First-principles data

Q: What does vdW-DF-cx give for the (100) face of GaInO6W [P-421m] (9.4 Å film)?
A: The electron affinity (EA) is 5.8 eV.

Task: estimate the PBEsol result for Sn_Sc in NiAs-type scandium monotelluride [P63/mmc] (1 in 24).
Answer: near-Fermi-level density of states (DOS, window half-width ≈ 0.4 eV) 0.770 states/eV per atom

Task: estimate the TASK result for a (001) film of Y5GeTe4 (about 9 Å thick).
Answer: near-Fermi-level density of states (DOS, window half-width ≈ 0.2 eV) 0.378 states/eV per atom

Q: What does PBEsol give for Cl6Rb2Re [Fm-3m] (remark: not the ground state)?
A: The average volume per atom is 27 Å^3/atom.